[r2SCAN] Rh self-diffusion along the coincidence interface of Rh(111) with bcc Ta(110), matched at 6:5 surface cells, rotated by 19.5°, Ta strained by -0.4% and -2.4% (remark: this method missed its lab check; an idealized interface; metastable, as the host can rebuild around the defect; the defect probably lies lower away from the interface): migration barrier of the Rh self-interstitial (along [-101]) = 0.71 eV, migration barrier of the Rh self-interstitial (along [1-21]) = 0.71 eV